Computed values

compound  case  functional  remark  bond angle O-H-Zr [degrees]  distance H···O (to the nearest acceptor that the O-H faces) [Å]  distance O···O (to the nearest acceptor that the O-H faces) [Å]  angle O-H···O (to the nearest acceptor that the O-H faces) [degrees]
baddeleyite (zirconia)  (F_i + H_i) complex, charge 0, C1 symmetry, atom: the defect's H, with 1 O and 1 Zr as neighbours  r²SCAN  the structure may be metastable in r2SCAN  66  1.86  2.51  122